α-cristobalite SiO2(101) with 4.9 single silanols per nm², band of the antisymmetric Si-O stretch of O bonded to Mg and two Si (mixed with the bend of OH bonded to Si; 2 modes per cell) at the reacting site before the step Mg-O-H* + Hf(NMe2)4 → Mg-O-Hf(NMe2)3* + HNMe2 (earlier: MgCp2 binds at O-H and loses Cp as CpH, then H2O replaces the grafted group's Cp with OH, releasing CpH), 1.6 nm² cell; r2SCAN+rVV10 (remark: such values missed their lab check in r2SCAN+rVV10; other bonds also changed, which the equation doesn't show); harmonic wavenumber of the band's lowest mode: 977 cm-1; harmonic wavenumber of the band's highest mode: 987 cm-1; harmonic wavenumber (as seen by a field normal to the surface): 986 cm-1; harmonic wavenumber (as seen by a field parallel to the surface): 979 cm-1